Calculated properties

cubic LaTe (100) deposited on cubic MgO (100), lattice match 2 | r²SCAN+rVV10 with HSE06 band edges (remark: this method failed a lab check: a barrier's change between two metals on one substrate) | electron barrier 3.04 eV | hole barrier 3.66 eV
rhombohedral Al2O3 (01-12) on a rhombohedral BaSiF6 (10-10) substrate, lattice match 2 | r²SCAN+rVV10 | work of separation 0.749 J/m² | shortest distance across 1.93 Å | interface dipole 0.653 eV
cubic BeTe (110) on a cubic GaN (110) substrate | r²SCAN+rVV10 | work of separation 1.13 J/m² | shortest distance across 1.57 Å | interface dipole 0.345 eV
P-421m BaS3(100) on Fddd RuGa2(001) | r²SCAN+rVV10 | work of separation 1.57 J/m² | shortest distance across 2.34 Å | interface dipole 0.738 eV
Fm-3m LiBr(110) on Fm-3m K2Se(110), fit 2 | r²SCAN+rVV10 | work of separation 0.617 J/m² | shortest distance across 2.49 Å | interface dipole 0.697 eV
R-3c Ti2O3(11-20) on Fm-3m CaO(100) | r²SCAN+rVV10 (remark: this method failed a lab check: work of separation) | work of separation 0.864 J/m²
hexagonal Co (0001) deposited on orthorhombic BiF3 (100) | r²SCAN+rVV10 with HSE06 band edges (remark: this method failed a lab check: a barrier's change between two metals on one substrate) | hole barrier 3.83 eV
Au deposited on InP (110) | r²SCAN with HSE06 band edges (remark: this method failed a lab check: a barrier's change between two contacts on one III–V crystal; this method failed a lab check: a barrier's change between two nitrides or other such compounds on Si or Ge) | electron barrier 0.528 eV | hole barrier 0.808 eV [lab value: Au on InP: Schottky barrier for electrons 0.53 eV ((001) face, n-type, laterally homogeneous contact, from barrier versus ideality factor), Schottky barrier for holes 0.76 eV (300 K, p-type, vacuum-cleaved surface, capacitance-voltage)]
bilayer with MoS2 on top of PtS2 | r²SCAN+rVV10 with HSE06 band edges | electron barrier from the lower sheet into the upper 0.0985 eV
Co deposited on Ga2AsSb (110) | r²SCAN with HSE06 band edges (remark: this method failed a lab check: a barrier's change between two contacts on one III–V crystal; this method failed a lab check: a barrier's change between two nitrides or other such compounds on Si or Ge) | electron barrier 0.129 eV | hole barrier 0.283 eV
MgF2 (110)–Ta (110) interface | r²SCAN+rVV10 with HSE06 band edges | electron barrier 2.66 eV
TiGe2 on InGaP2(110) | r²SCAN | interface energy 0.541 J/m²
cubic ScS (100) on a cubic RuAl (100) substrate | r²SCAN+rVV10 | work of separation 3.42 J/m² | shortest distance across 2.29 Å | contact potential -1.88 eV
Er2Ta3Ir15 (space group P4/mmm), (113) surface | r²SCAN | work function 4.5 eV
Co(0001) on GeO2(110) (rutile structure) | r²SCAN+rVV10 | spacing 1.93 Å
CaY6Te8 (space group Fm-3m) | r²SCAN+rVV10 | work of adhesion to Mg(0001) by r2SCAN+rVV10 0.75 J/m² | wetting ratio with Mg(0001) by r2SCAN+rVV10 0.53
cubic CsF (100) on an orthorhombic Na3AgO2 (110) substrate | r²SCAN+rVV10 | work of separation 0.790 J/m² | shortest distance across 2.19 Å | interface dipole -1.06 eV
Sr2Al2SiO7 (space group P-421m) | r²SCAN | energy of formation -3.3 eV per atom [lab value: formation enthalpy -3.4035 eV/atom (298 K)]
Fm-3m Rh(111) on P63/mmc Os(0001), fit 2 | r²SCAN+rVV10 | work of separation 5.22 J/m² | shortest distance across 2.48 Å | contact potential -0.292 eV
tetragonal In (101) on a cubic LiF (100) substrate | r²SCAN+rVV10 (remark: this method failed a lab check: work of separation) | work of separation 0.278 J/m²
Zr2Ta2GaB6 (space group R-3m) | r²SCAN | volume 11 Å³ per atom
orthorhombic Sr3As4 (110) deposited on tetragonal InGaAs2 (001) [zincblende (100)] | r²SCAN+rVV10 with HSE06 band edges | valence offset (film less substrate) -0.826 eV | conduction offset (film less substrate) -0.255 eV
Ca2HfGeO6 (space group P2_1/c) | r²SCAN | shear modulus 107 GPa | Young's modulus 269 GPa
Ca3Ir on amorphous ZrO2 | r²SCAN with HSE06 band edges (remark: a learned potential made the glass; doubtful) | hole barrier 4.33 eV